Calculations on an isolated pair of neutral Te and I atoms (lowest electronic state found, classical scattering by the repulsive part of the potential, by centre-of-mass energy) with scalar-relativistic Hartree-Fock (remark: not checked against measurements) yield a momentum transfer cross-section σ_mt at a collision energy of 100 eV of 6.24 Å², a momentum transfer cross-section σ_mt at a collision energy of 300 eV of 3.90 Å², a momentum transfer cross-section σ_mt at a collision energy of 1000 eV of 2.19 Å² and a momentum transfer cross-section σ_mt at a collision energy of 3000 eV of 1.15 Å².
With scalar-relativistic LDA, we obtain for a two-atom system of uncharged Si and Au in free space (energy: CM frame, scattering: classical, potential: repulsive part, state: lowest found) (remark: not checked against measurements) a momentum transfer cross-section σ_mt at a collision energy of 100 eV of 3.95 Å², a momentum transfer cross-section σ_mt at a collision energy of 300 eV of 2.51 Å², a momentum transfer cross-section σ_mt at a collision energy of 1000 eV of 1.32 Å² and a momentum transfer cross-section σ_mt at a collision energy of 3000 eV of 0.669 Å².
With scalar-relativistic r2SCAN, we obtain for a two-atom system of uncharged As and Os in free space (energy: CM frame, scattering: classical, potential: repulsive part, state: lowest found) (remark: not checked against measurements) a momentum transfer cross-section σ_mt at a collision energy of 100 eV of 4.66 Å², a momentum transfer cross-section σ_mt at a collision energy of 300 eV of 3.04 Å², a momentum transfer cross-section σ_mt at a collision energy of 1000 eV of 1.72 Å² and a momentum transfer cross-section σ_mt at a collision energy of 3000 eV of 0.967 Å².
With scalar-relativistic MP2, we obtain for a two-atom system of uncharged Tc and I in free space (energy: CM frame, scattering: classical, potential: repulsive part, state: lowest found) (remark: not checked against measurements) a momentum transfer cross-section σ_mt at a collision energy of 100 eV of 5.51 Å², a momentum transfer cross-section σ_mt at a collision energy of 300 eV of 3.54 Å², a momentum transfer cross-section σ_mt at a collision energy of 1000 eV of 1.95 Å² and a momentum transfer cross-section σ_mt at a collision energy of 3000 eV of 1.06 Å².
Calculations on a two-atom system of uncharged Be and Ta in free space (energy: CM frame, scattering: classical, potential: repulsive part, state: lowest found) with scalar-relativistic r2SCAN (remark: not checked against measurements) yield a momentum transfer cross-section σ_mt at a collision energy of 100 eV of 2.34 Å², a momentum transfer cross-section σ_mt at a collision energy of 300 eV of 1.32 Å², a momentum transfer cross-section σ_mt at a collision energy of 1000 eV of 0.615 Å² and a momentum transfer cross-section σ_mt at a collision energy of 3000 eV of 0.271 Å².
Calculations on a two-atom system of uncharged Y and Tl in free space (energy: CM frame, scattering: classical, potential: repulsive part, state: lowest found) with scalar-relativistic r2SCAN (remark: not checked against measurements) yield a momentum transfer cross-section σ_mt at a collision energy of 100 eV of 5.64 Å², a momentum transfer cross-section σ_mt at a collision energy of 300 eV of 3.56 Å², a momentum transfer cross-section σ_mt at a collision energy of 1000 eV of 2.04 Å² and a momentum transfer cross-section σ_mt at a collision energy of 3000 eV of 1.12 Å².
Calculations on an isolated pair of neutral Si and Ga atoms (lowest electronic state found, classical scattering by the repulsive part of the potential, by centre-of-mass energy) with scalar-relativistic LDA (remark: not checked against measurements) yield a momentum transfer cross-section σ_mt at a collision energy of 100 eV of 3.03 Å², a momentum transfer cross-section σ_mt at a collision energy of 300 eV of 1.79 Å², a momentum transfer cross-section σ_mt at a collision energy of 1000 eV of 0.915 Å² and a momentum transfer cross-section σ_mt at a collision energy of 3000 eV of 0.425 Å².
With scalar-relativistic r2SCAN, we obtain for a two-atom system of uncharged Tc and Bi in free space (energy: CM frame, scattering: classical, potential: repulsive part, state: lowest found) (remark: not checked against measurements) a momentum transfer cross-section σ_mt at a collision energy of 100 eV of 5.85 Å², a momentum transfer cross-section σ_mt at a collision energy of 300 eV of 3.76 Å², a momentum transfer cross-section σ_mt at a collision energy of 1000 eV of 2.13 Å² and a momentum transfer cross-section σ_mt at a collision energy of 3000 eV of 1.19 Å².
Calculations on a two-atom system of uncharged P and Ir in free space (energy: CM frame, scattering: classical, potential: repulsive part, state: lowest found) with scalar-relativistic r2SCAN (remark: not checked against measurements) yield a momentum transfer cross-section σ_mt at a collision energy of 100 eV of 3.90 Å², a momentum transfer cross-section σ_mt at a collision energy of 300 eV of 2.50 Å², a momentum transfer cross-section σ_mt at a collision energy of 1000 eV of 1.33 Å² and a momentum transfer cross-section σ_mt at a collision energy of 3000 eV of 0.681 Å².
Calculations on a two-atom system of uncharged N and Ni in free space (energy: CM frame, scattering: classical, potential: repulsive part, state: lowest found) with scalar-relativistic ωB97M-V (remark: not checked against measurements) yield a momentum transfer cross-section σ_mt at a collision energy of 100 eV of 1.89 Å², a momentum transfer cross-section σ_mt at a collision energy of 300 eV of 1.11 Å², a momentum transfer cross-section σ_mt at a collision energy of 1000 eV of 0.557 Å² and a momentum transfer cross-section σ_mt at a collision energy of 3000 eV of 0.237 Å².
Calculations on a two-atom system of uncharged Mg and Zn in free space (energy: CM frame, scattering: classical, potential: repulsive part, state: lowest found) with scalar-relativistic PBE0 (remark: not checked against measurements) yield a momentum transfer cross-section σ_mt at a collision energy of 100 eV of 2.90 Å², a momentum transfer cross-section σ_mt at a collision energy of 300 eV of 1.71 Å², a momentum transfer cross-section σ_mt at a collision energy of 1000 eV of 0.821 Å² and a momentum transfer cross-section σ_mt at a collision energy of 3000 eV of 0.376 Å².
Calculations on a two-atom system of uncharged I and Os in free space (energy: CM frame, scattering: classical, potential: repulsive part, state: lowest found) with scalar-relativistic ωB97M-V (remark: not checked against measurements) yield a momentum transfer cross-section σ_mt at a collision energy of 100 eV of 5.79 Å², a momentum transfer cross-section σ_mt at a collision energy of 300 eV of 3.80 Å², a momentum transfer cross-section σ_mt at a collision energy of 1000 eV of 2.19 Å² and a momentum transfer cross-section σ_mt at a collision energy of 3000 eV of 1.23 Å².
With scalar-relativistic r2SCAN, we obtain for a two-atom system of uncharged Ag and Bi in free space (energy: CM frame, scattering: classical, potential: repulsive part, state: lowest found) (remark: not checked against measurements) a momentum transfer cross-section σ_mt at a collision energy of 100 eV of 5.84 Å², a momentum transfer cross-section σ_mt at a collision energy of 300 eV of 3.87 Å², a momentum transfer cross-section σ_mt at a collision energy of 1000 eV of 2.23 Å² and a momentum transfer cross-section σ_mt at a collision energy of 3000 eV of 1.25 Å².
With scalar-relativistic MP2, we obtain for a two-atom system of uncharged N and Si in free space (energy: CM frame, scattering: classical, potential: repulsive part, state: lowest found) (remark: not checked against measurements) a momentum transfer cross-section σ_mt at a collision energy of 100 eV of 1.96 Å², a momentum transfer cross-section σ_mt at a collision energy of 300 eV of 0.980 Å² and a momentum transfer cross-section σ_mt at a collision energy of 1000 eV of 0.410 Å².
Calculations on a two-atom system of uncharged V and Cu in free space (energy: CM frame, scattering: classical, potential: repulsive part, state: lowest found) with scalar-relativistic ωB97M-V (remark: not checked against measurements) yield a momentum transfer cross-section σ_mt at a collision energy of 100 eV of 3.20 Å², a momentum transfer cross-section σ_mt at a collision energy of 300 eV of 1.95 Å², a momentum transfer cross-section σ_mt at a collision energy of 1000 eV of 1.04 Å² and a momentum transfer cross-section σ_mt at a collision energy of 3000 eV of 0.542 Å².
With scalar-relativistic r2SCAN, we obtain for a two-atom system of uncharged Se and Ir in free space (energy: CM frame, scattering: classical, potential: repulsive part, state: lowest found) (remark: not checked against measurements) a momentum transfer cross-section σ_mt at a collision energy of 100 eV of 4.71 Å², a momentum transfer cross-section σ_mt at a collision energy of 300 eV of 3.13 Å², a momentum transfer cross-section σ_mt at a collision energy of 1000 eV of 1.78 Å² and a momentum transfer cross-section σ_mt at a collision energy of 3000 eV of 0.991 Å².
With scalar-relativistic r2SCAN, we obtain for an isolated pair of neutral Ga and Tl atoms (lowest electronic state found, classical scattering by the repulsive part of the potential, by centre-of-mass energy) (remark: not checked against measurements) a momentum transfer cross-section σ_mt at a collision energy of 100 eV of 4.83 Å², a momentum transfer cross-section σ_mt at a collision energy of 300 eV of 3.15 Å², a momentum transfer cross-section σ_mt at a collision energy of 1000 eV of 1.77 Å² and a momentum transfer cross-section σ_mt at a collision energy of 3000 eV of 0.981 Å².
With scalar-relativistic MP2, we obtain for an isolated pair of neutral S and In atoms (lowest electronic state found, classical scattering by the repulsive part of the potential, by centre-of-mass energy) (remark: not checked against measurements) a momentum transfer cross-section σ_mt at a collision energy of 100 eV of 3.98 Å², a momentum transfer cross-section σ_mt at a collision energy of 300 eV of 2.42 Å² and a momentum transfer cross-section σ_mt at a collision energy of 1000 eV of 1.29 Å².
Calculations on a two-atom system of uncharged Cl and Lu in free space (energy: CM frame, scattering: classical, potential: repulsive part, state: lowest found) with scalar-relativistic CCSD(T) (remark: not checked against measurements; less sure, as one determinant describes the pair poorly) yield a momentum transfer cross-section σ_mt at a collision energy of 100 eV of 4.15 Å², a momentum transfer cross-section σ_mt at a collision energy of 300 eV of 2.52 Å² and a momentum transfer cross-section σ_mt at a collision energy of 1000 eV of 1.33 Å².
Calculations on a two-atom system of uncharged Si and Cu in free space (energy: CM frame, scattering: classical, potential: repulsive part, state: lowest found) with scalar-relativistic LDA (remark: not checked against measurements) yield a momentum transfer cross-section σ_mt at a collision energy of 100 eV of 2.82 Å², a momentum transfer cross-section σ_mt at a collision energy of 300 eV of 1.74 Å², a momentum transfer cross-section σ_mt at a collision energy of 1000 eV of 0.874 Å² and a momentum transfer cross-section σ_mt at a collision energy of 3000 eV of 0.407 Å².
Calculations on a two-atom system of uncharged Se and Rh in free space (energy: CM frame, scattering: classical, potential: repulsive part, state: lowest found) with scalar-relativistic CCSD(T) (remark: not checked against measurements) yield a momentum transfer cross-section σ_mt at a collision energy of 100 eV of 4.41 Å², a momentum transfer cross-section σ_mt at a collision energy of 300 eV of 2.90 Å², a momentum transfer cross-section σ_mt at a collision energy of 1000 eV of 1.59 Å² and a momentum transfer cross-section σ_mt at a collision energy of 3000 eV of 0.837 Å².
With scalar-relativistic PBE0, we obtain for a two-atom system of uncharged N and Rb in free space (energy: CM frame, scattering: classical, potential: repulsive part, state: lowest found) (remark: not checked against measurements) a momentum transfer cross-section σ_mt at a collision energy of 100 eV of 2.57 Å², a momentum transfer cross-section σ_mt at a collision energy of 300 eV of 1.52 Å², a momentum transfer cross-section σ_mt at a collision energy of 1000 eV of 0.702 Å² and a momentum transfer cross-section σ_mt at a collision energy of 3000 eV of 0.307 Å².
With scalar-relativistic LDA, we obtain for a two-atom system of uncharged C and S in free space (energy: CM frame, scattering: classical, potential: repulsive part, state: lowest found) (remark: not checked against measurements; the basis may hold a barely bound electron too tightly) a momentum transfer cross-section σ_mt at a collision energy of 3000 eV of 0.152 Å².
With scalar-relativistic LDA, we obtain for a two-atom system of uncharged He and Os in free space (energy: CM frame, scattering: classical, potential: repulsive part, state: lowest found) (remark: not checked against measurements) a momentum transfer cross-section σ_mt at a collision energy of 100 eV of 1.67 Å², a momentum transfer cross-section σ_mt at a collision energy of 300 eV of 0.902 Å², a momentum transfer cross-section σ_mt at a collision energy of 1000 eV of 0.395 Å² and a momentum transfer cross-section σ_mt at a collision energy of 3000 eV of 0.159 Å².
Calculations on an isolated pair of neutral O and Pb atoms (lowest electronic state found, classical scattering by the repulsive part of the potential, by centre-of-mass energy) with scalar-relativistic MP2 (remark: not checked against measurements) yield a momentum transfer cross-section σ_mt at a collision energy of 100 eV of 3.34 Å², a momentum transfer cross-section σ_mt at a collision energy of 300 eV of 2.02 Å² and a momentum transfer cross-section σ_mt at a collision energy of 1000 eV of 1.03 Å².
Calculations on a two-atom system of uncharged S and Sn in free space (energy: CM frame, scattering: classical, potential: repulsive part, state: lowest found) with scalar-relativistic MP2 (remark: not checked against measurements) yield a momentum transfer cross-section σ_mt at a collision energy of 100 eV of 4.12 Å², a momentum transfer cross-section σ_mt at a collision energy of 300 eV of 2.48 Å², a momentum transfer cross-section σ_mt at a collision energy of 1000 eV of 1.31 Å² and a momentum transfer cross-section σ_mt at a collision energy of 3000 eV of 0.631 Å².
With scalar-relativistic Hartree-Fock, we obtain for a two-atom system of uncharged Si and Sb in free space (energy: CM frame, scattering: classical, potential: repulsive part, state: lowest found) (remark: not checked against measurements; the basis may hold a barely bound electron too tightly) a momentum transfer cross-section σ_mt at a collision energy of 3000 eV of 0.593 Å².
With scalar-relativistic PBE0, we obtain for an isolated pair of neutral Rh and Tl atoms (lowest electronic state found, classical scattering by the repulsive part of the potential, by centre-of-mass energy) (remark: not checked against measurements) a momentum transfer cross-section σ_mt at a collision energy of 100 eV of 5.63 Å², a momentum transfer cross-section σ_mt at a collision energy of 300 eV of 3.68 Å², a momentum transfer cross-section σ_mt at a collision energy of 1000 eV of 2.11 Å² and a momentum transfer cross-section σ_mt at a collision energy of 3000 eV of 1.19 Å².
Calculations on a two-atom system of uncharged Zr and La in free space (energy: CM frame, scattering: classical, potential: repulsive part, state: lowest found) with scalar-relativistic MP2 (remark: not checked against measurements; far from CCSD(T), as second order isn't enough) yield a momentum transfer cross-section σ_mt at a collision energy of 100 eV of 5.56 Å², a momentum transfer cross-section σ_mt at a collision energy of 300 eV of 3.54 Å², a momentum transfer cross-section σ_mt at a collision energy of 1000 eV of 1.93 Å² and a momentum transfer cross-section σ_mt at a collision energy of 3000 eV of 1.04 Å².
Calculations on an isolated pair of neutral P and Cl atoms (lowest electronic state found, classical scattering by the repulsive part of the potential, by centre-of-mass energy) with scalar-relativistic r2SCAN (remark: not checked against measurements) yield a momentum transfer cross-section σ_mt at a collision energy of 100 eV of 3.23 Å², a momentum transfer cross-section σ_mt at a collision energy of 300 eV of 1.77 Å², a momentum transfer cross-section σ_mt at a collision energy of 1000 eV of 0.772 Å² and a momentum transfer cross-section σ_mt at a collision energy of 3000 eV of 0.326 Å².
With scalar-relativistic PBE0, we obtain for a two-atom system of uncharged Br and Ba in free space (energy: CM frame, scattering: classical, potential: repulsive part, state: lowest found) (remark: not checked against measurements) a momentum transfer cross-section σ_mt at a collision energy of 100 eV of 5.71 Å², a momentum transfer cross-section σ_mt at a collision energy of 300 eV of 3.44 Å², a momentum transfer cross-section σ_mt at a collision energy of 1000 eV of 1.84 Å² and a momentum transfer cross-section σ_mt at a collision energy of 3000 eV of 0.961 Å².
With scalar-relativistic ωB97M-V, we obtain for a two-atom system of uncharged Nb and Cs in free space (energy: CM frame, scattering: classical, potential: repulsive part, state: lowest found) (remark: not checked against measurements) a momentum transfer cross-section σ_mt at a collision energy of 100 eV of 5.81 Å², a momentum transfer cross-section σ_mt at a collision energy of 300 eV of 3.63 Å², a momentum transfer cross-section σ_mt at a collision energy of 1000 eV of 1.95 Å² and a momentum transfer cross-section σ_mt at a collision energy of 3000 eV of 1.05 Å².